DFT results

ωB97X-D3(BJ) predicts that gaseous CoCp(C2Me2)(CO) (name: (2-butyne)(carbonyl)(cyclopentadienyl)cobalt) has a vibrational zero-point energy of 4.926 eV.
r²SCAN predicts that an extra N atom in amorphous TaC (in one cell, at the highest saddle of the easiest endless path, with nearby atoms Ta 1.91, Ta 1.98, Ta 2.00 Å away, without zero-point energy) (remark: not checked against measurements; a cell of the glass isn't fully settled; the settled glass's own saddles weren't calculated, which makes the barrier unsure; the chain of hops may not join up in DFT; for H in metallic glasses such barriers are mostly above the measured ones; a learned potential made the glass) has an activation energy of permeability (per atom, from N2 gas) of 1.78 eV.
HISS gives a V_O–H pair near the orthorhombic Hf0.5Zr0.5O2(100)/amorphous SiO2 heterointerface (1.9 Å into the a-SiO2 from interface 1) (remark: one site in one model; the passivant doesn't stay bonded at the defect; not checked against measurements) a binding energy of H relative to a free H atom (positive if bound), charge state +1 before and after binding of 5.13 eV and a binding energy (positive if bound) relative to a free H atom (Fermi level at mid-gap of orthorhombic Hf0.5Zr0.5O2) of 3.74 eV.
harmonic transition-state theory on rev-vdW-DF2 predicts that the reaction HBr* → Br* + H* on Al-terminated Al3Ta(110) precovered with 7.2 Br per nm² (1.4 nm² cell) (remark: this method missed its lab check on clean surfaces' barriers; the surface itself rearranges; the layer has a lower arrangement that the search missed; may include a further rebuilding of the surface; the saddle is mainly another motion than the bond's breaking) has a log10 of the forward rate constant in s⁻¹ at 200 °C of 8.8, a log10 of the forward rate constant in s⁻¹ at 300 °C of 9.3 and a log10 of the forward rate constant in s⁻¹ at 400 °C of 9.7.